First-principles data

Formula & Space group & Case & Method & Remark & Result \\
\hline
monoclinic GeNb$_{4}$Se$_{8}$ & C2/m, monoclinic & ultrathin sheet, layer count 2 & r2SCAN+rVV10 & - & density of states within about 0.2 eV of the Fermi energy 0.510 states/eV per atom \\
half-Heusler HfPtPb & F-43m & (110) surface, 4.5 Å film & vdW-DF-C09 & doubtful: it includes the strain energy of another functional's geometry & E$_{surf}$ 1.63 J/m^2 \\
Sc2Rh4ZnGa & P4/mmm & - & rev-vdW-DF2 & - & density of states within about 0.4 eV of the Fermi energy 0.341 states/eV per atom \\
hexagonal AlAu$_{5}$ & P$\bar{6}$2m, hexagonal & - & MACE-MPA-0 (machine-learned potential) & without LO-TO splitting & highest Γ-point phonon frequency 176 cm-1 \\
monoclinic calcium monoaluminate (CaAl$_{2}$O$_{4}$) & P2$_{1}$/m, monoclinic & Pb-for-Ca substitution (Pb$_{\mathrm{Ca}}$), on 1 of 4 sublattice sites & r2SCAN+rVV10 & - & calculated widest band gap in the vicinity of the Fermi level 4.307 eV; calculated HOMO-LUMO energy gap ΔE$_{HL}$ 4.307 eV \\
Ga2B3P5 & Imm2 & S substituting for P (next to 1 B), 1 in 15 & DFT-HSE06 & - & substitution energy 0.66 eV \\
rhombohedral Pd$_{3}$S$_{2}$ & R32, rhombohedral & (10$\bar{1}$1) surface, t$_{film}$ = 8.7 Å & r2SCAN+SOC & - & density of states within about 0.2 eV of the Fermi energy 0.448 states/eV per atom \\
CsAsF4 & C2 & (100) surface, 7.6 Å film & DFT-r2SCAN & - & IP 7.11 eV \\
TaMoS4 & P-6m2 & - & r2SCAN+D3(BJ) & - & density of states within about 0.4 eV of the Fermi energy 0.335 states/eV per atom \\
tetragonal AsCeORu & P4/nmm, tetragonal & (101) surface, t$_{film}$ = 10.8 Å & DFT-PBEsol & - & vacuum work function 4.18 eV \\
monoclinic BrCs$_{5}$H$_{4}$ & C2/m, monoclinic & neutral H vacancy defect (Vac$_{\mathrm{H}}$) (site 2 of 2), 30 atoms per supercell, pure elements as reference & DFT-HSE06 & doubtful: it includes the strain energy of another functional's geometry & formation energy E$_{f}$ 0.78 eV \\
tetragonal CoNi$_{4}$ & I4/m, tetragonal & - & EAM (force field) & - & C$_{44}$ 119.9 GPa; VRH Poisson's ratio 0.304; longitudinal sound speed in the polycrystalline material 5.675 km/s; transverse elastic wave velocity in the polycrystal 3.009 km/s; Θ$_{D}$ (elastic) 450.9 K \\
orthorhombic ordered ScOCl$_{0.5}$Br$_{0.5}$ & Pmm2, orthorhombic & - & HISS & - & calculated electronic band gap 5.57 eV \\
orthorhombic Cd$_{2}$Se$_{3}$Zn & Imm2, orthorhombic & (010) surface, t$_{film}$ = 18.9 Å & TASK & - & CBM depth below vacuum 3.54 eV \\
monoclinic AlC$_{4}$Ta$_{2}$Ti & P2/m, monoclinic & neutral Ti-on-Al antisite (Ti$_{\mathrm{Al}}$), 32 atoms per supercell, pure elements as reference & DFT-HSE06 & doubtful: it includes the strain energy of another functional's geometry & formation energy E$_{f}$ -2.91 eV \\
HfTiCu & I4mm & (110) surface, 6.4 Å film & DFT-r2SCAN & - & density of states within about 0.2 eV of the Fermi energy 1.355 states/eV per atom \\